| formula | system | theory | remark | reactive adsorption energy from the gas (negative if exothermic) [eV] |
|---|---|---|---|---|
| SiH3(NiPr2) adsorbate on the clean (111) surface of palladium | coverage 0.95 per nm², reacted: split into SiC6H14N (on Pd) and 3 × H (on Pd), 3 Si-H bonds opened | r2SCAN+rVV10 | this method missed its lab check; other products may be lower | -4.84 |
| EtOH adsorbed on bare amorphous Al2O3 | coverage 0.90 per nm², reacted: split into C2H5O (on Al) and H (on O), 1 O-H bond opened | rev-vdW-DF2//r2SCAN+rVV10 | not checked against measurements; one small patch, and a learned potential made the glass; other products may be lower | -2.10 |
| SiF4/monoclinic HfO2(001) adsorption system, bare surface | coverage 0.95 per nm², reacted: split into SiF3 (on Hf and O) and F (on Hf), 1 Si-F bond opened | RPBE-D3//r2SCAN+rVV10 | not checked against measurements; the surface is metastable, as it has a lower form; other products may be lower | -2.26 |